When the (001) surface of NaCuZrTe₃ in Pnma (film 5.4 angstroms in thickness) is calculated with PBEsol, the surface energy per unit area is 0.29 J/m². We ran HSE12s on the (001) surface of KLiCu₂Br₄ in I222 (film 12.5 angstroms in thickness) (remark: doubtful: it includes the strain energy of another functional's geometry) and found that its surface energy per unit area is 0.06 J/m².